First-principles data

crystal; space group; system; theory; remark; result
RuWB4(11-20) slab; P-6m2; film thickness 7.3 Å; r2SCAN; -; "average nearest-neighbour interatomic distance 1.889 Å; z_max − z_min of the slab's atomic positions 5.628 Å; separation of the closest pair of atoms 1.678 Å"
HgZn2Te3; Cc; (010) surface, 6.6 Å film; HSE06; -; "average nearest-neighbour interatomic distance 2.634 Å; z_max − z_min of the slab's atomic positions 4.677 Å; separation of the closest pair of atoms 2.591 Å"
CdK2SiTe4(100) slab; I-42m; film thickness 4.2 Å; HSE06; -; "average nearest-neighbour interatomic distance 2.842 Å; z_max − z_min of the slab's atomic positions 2.733 Å; separation of the closest pair of atoms 2.540 Å"
NaCaClBr2; Cmcm; (100) surface, 4.1 Å film; r2SCAN; -; "average nearest-neighbour interatomic distance 2.756 Å; z_max − z_min of the slab's atomic positions 3.287 Å; separation of the closest pair of atoms 2.718 Å"
GaPdSrBa(11-20) slab; R3m; film thickness 4.4 Å; r2SCAN; -; "average nearest-neighbour interatomic distance 2.772 Å; z_max − z_min of the slab's atomic positions 2.579 Å; separation of the closest pair of atoms 2.447 Å"
In5Ag12Au2; -; (100) thin film, approximately 13 Å thick, indexed in the ordered unit cell, with Al on the outermost In sites; PBEsol; -; "average nearest-neighbour interatomic distance 2.751 Å; thickness between the outermost atoms 11.89 Å; shortest interatomic distance between a substituted site and the remainder of the film 2.612 Å"
VO2(100) slab; I4/m; film thickness 10.0 Å; r2SCAN; -; "average nearest-neighbour interatomic distance 1.824 Å; z_max − z_min of the slab's atomic positions 9.410 Å; separation of the closest pair of atoms 1.725 Å"
Hf3ZrS4Te4; Pm; sheet, 2 layers; r2SCAN+D3(BJ); -; "average nearest-neighbour interatomic distance 2.644 Å; thickness between the outermost atoms 10.52 Å; avg. interlayer spacing 6.553 Å"
PtTeSe4; C2/m; free-standing 2D crystal, 3L; rVV10; -; "average nearest-neighbour interatomic distance 2.638 Å; thickness between the outermost atoms 14.58 Å; avg. interlayer spacing 5.677 Å"
Ga8Pd6Mg; -; (10-11) thin film, approximately 12 Å thick, indexed in the ordered unit cell, with Al on the outermost Ga sites; PBEsol; -; "average nearest-neighbour interatomic distance 2.491 Å; thickness between the outermost atoms 10.38 Å; shortest interatomic distance between a substituted site and the remainder of the film 2.439 Å"
In3ZrHf3(0001) slab; P63/m; film thickness 5.0 Å; r2SCAN; -; "average nearest-neighbour interatomic distance 2.961 Å; z_max − z_min of the slab's atomic positions 3.244 Å; separation of the closest pair of atoms 2.914 Å"
HfN(11-20) slab; P63/mmc; film thickness 7.9 Å; r2SCAN; -; "average nearest-neighbour interatomic distance 2.143 Å; z_max − z_min of the slab's atomic positions 6.274 Å; separation of the closest pair of atoms 2.080 Å"
AuInSb2(11-20) slab; P3m1; film thickness 4.3 Å; r2SCAN; -; "average nearest-neighbour interatomic distance 2.672 Å; z_max − z_min of the slab's atomic positions 3.457 Å; separation of the closest pair of atoms 2.625 Å"
ReEuBa2O6(110) slab; Fm-3m; film thickness 6.0 Å; PBEsol; not the ground state; "average nearest-neighbour interatomic distance 2.090 Å; z_max − z_min of the slab's atomic positions 4.803 Å; separation of the closest pair of atoms 1.796 Å"
ordered IrIn0.2Ga0.8(110) slab; P4/mmm; film thickness 4.2 Å; r2SCAN; -; "average nearest-neighbour interatomic distance 2.557 Å; z_max − z_min of the slab's atomic positions 2.688 Å; separation of the closest pair of atoms 2.462 Å"
MgAuAg3; Cmcm; (110) surface, 7.9 Å film; r2SCAN; -; "average nearest-neighbour interatomic distance 2.815 Å; z_max − z_min of the slab's atomic positions 7.361 Å; separation of the closest pair of atoms 2.780 Å"
ZnPtSr2(010) slab; Amm2; film thickness 8.9 Å; r2SCAN; -; "average nearest-neighbour interatomic distance 2.796 Å; z_max − z_min of the slab's atomic positions 6.959 Å; separation of the closest pair of atoms 2.516 Å"
Cr2WTa(110) slab; Fm-3m; film thickness 8.6 Å; r2SCAN; -; "average nearest-neighbour interatomic distance 2.554 Å; z_max − z_min of the slab's atomic positions 6.494 Å; separation of the closest pair of atoms 2.530 Å"
stannite CdAg2GeSe4(100) slab; I-42m; film thickness 8.8 Å; HSE06; -; "average nearest-neighbour interatomic distance 2.435 Å; z_max − z_min of the slab's atomic positions 9.127 Å; separation of the closest pair of atoms 2.316 Å"
ordered Zr0.8Ti0.2In(110) slab; P4/mmm; film thickness 8.7 Å; r2SCAN; -; "average nearest-neighbour interatomic distance 3.044 Å; z_max − z_min of the slab's atomic positions 6.904 Å; separation of the closest pair of atoms 2.843 Å"
ordered InP0.5As0.5(110) slab; Pmn21; film thickness 8.2 Å; HSE06; -; "average nearest-neighbour interatomic distance 2.572 Å; z_max − z_min of the slab's atomic positions 6.927 Å; separation of the closest pair of atoms 2.448 Å"
CdK2Rb2P2(11-20) slab; R-3m; film thickness 14.5 Å; HSE06; -; "average nearest-neighbour interatomic distance 2.902 Å; z_max − z_min of the slab's atomic positions 12.09 Å; separation of the closest pair of atoms 2.398 Å"
AlGa2Pd2(11-20) slab; P-3m1; film thickness 8.4 Å; r2SCAN; -; "average nearest-neighbour interatomic distance 2.521 Å; z_max − z_min of the slab's atomic positions 6.386 Å; separation of the closest pair of atoms 2.506 Å"
PtSn2VS8; Cm; free-standing 2D crystal, 1 ML; r2SCAN+D3(BJ); -; "average nearest-neighbour interatomic distance 2.426 Å; thickness between the outermost atoms 2.999 Å; lattice parameter a 3.551 Å; unit-cell parameter b 12.06 Å"
layered perovskite Sr2RuO4; I4/mmm; (100) surface, 7.7 Å film; r2SCAN; -; "average nearest-neighbour interatomic distance 2.112 Å; z_max − z_min of the slab's atomic positions 6.225 Å; separation of the closest pair of atoms 1.887 Å"
MgCdZn2Te4; R3m; (11-20) surface, 8.8 Å film; HSE06; -; "average nearest-neighbour interatomic distance 2.661 Å; z_max − z_min of the slab's atomic positions 7.484 Å; separation of the closest pair of atoms 2.598 Å"
Co2TiSi(110) slab; Fm-3m; film thickness 4.0 Å; r2SCAN; -; "average nearest-neighbour interatomic distance 2.355 Å; z_max − z_min of the slab's atomic positions 2.255 Å; separation of the closest pair of atoms 2.352 Å"
Fe5NiAl6; Cmmm; (010) surface, 6.0 Å film; PBEsol; -; "average nearest-neighbour interatomic distance 2.436 Å; z_max − z_min of the slab's atomic positions 4.333 Å; separation of the closest pair of atoms 2.403 Å"
BeSiSb2; I-42d; (110) surface, 8.2 Å film; r2SCAN; -; "average nearest-neighbour interatomic distance 2.465 Å; z_max − z_min of the slab's atomic positions 6.753 Å; separation of the closest pair of atoms 2.400 Å"
CsO3Br(11-20) slab; R3m; film thickness 16.1 Å; HSE06; -; "average nearest-neighbour interatomic distance 1.952 Å; z_max − z_min of the slab's atomic positions 15.27 Å; separation of the closest pair of atoms 1.639 Å"
MgCd4O5; I-4; (100) surface, 3.9 Å film; PBEsol; -; "average nearest-neighbour interatomic distance 2.021 Å; z_max − z_min of the slab's atomic positions 2.222 Å; separation of the closest pair of atoms 1.939 Å"
Ag2GeS2Te; Imm2; (010) surface, 17.8 Å film; HSE06; -; "average nearest-neighbour interatomic distance 2.377 Å; z_max − z_min of the slab's atomic positions 15.97 Å; separation of the closest pair of atoms 2.173 Å"